DFT results

crystal  case  method  remark  log10 of the uptake rate ratio of W(110) to HfO2 at 250 °C
bare W(110) versus amorphous HfO2 with 6.7 OH per nm²  initial uptake of MoO2Cl2 after the inhibitor (dimethylamino)trimethylsilane (100 Pa; a full layer wherever it stays), precursor at 10 Pa  transition-state theory on optB88-vdW//r²SCAN+rVV10 (no better than guessing on published processes)  r2SCAN+rVV10 missed its lab check on sticking probabilities; first steps on ideal surfaces, not a film's selectivity; one patch of a glass that a learned potential made; this approach missed its lab check on selectivity; uptake on W(110) may be too high  2.3